Simulation summary

When bilayer ZnAs$_{2}$O$_{4}$ is calculated with r2SCAN+rVV10 (remark: this method failed a lab check: normal stiffness), the normal stiffness is 85.1 GPa/nm.